Computed values

Sr₃Rh₂Bi₄ (space group C2/m, monoclinic) by r²SCAN+rVV10 => interband ε2 (0.5 eV) 34, interband ε2 (0.75 eV) 33, interband ε2 (1 eV) 29, interband ε2 (1.25 eV) 24, interband ε2 (1.5 eV) 19, interband ε2 (2 eV) 13
K₃Y(PO₄)₂ (space group P3̄m1, trigonal) by r2SCAN => mean Bader charge (K) 0.87 e, mean Bader charge (Y) 2.32 e, mean Bader charge (P) 3.86 e, mean Bader charge (O) -1.58 e
Zr₂SeS₂ (space group C2/c, monoclinic) by r2SCAN => colour CIELAB (L*) 57, colour CIELAB (a*) 5, colour CIELAB (b*) 3, colour CIELAB (C*) 6
RhZn₅ (space group P6̄2m, hexagonal) by r2SCAN => interband ε2 (0.5 eV) 50, interband ε2 (0.75 eV) 49, interband ε2 (1 eV) 36, interband ε2 (1.25 eV) 19, interband ε2 (1.5 eV) 17, interband ε2 (2 eV) 12